DFT results

Compound, Symmetry, System, Functional, Remark, IP [eV]
GeSb2Te4, R3m, "sheet, 1 layer", DFT-HSE06, doubtful, 4.81
rhombohedral CdSnO3(0001) surface, -, 10.0 Å film, vdW-DF-cx, -, 6.39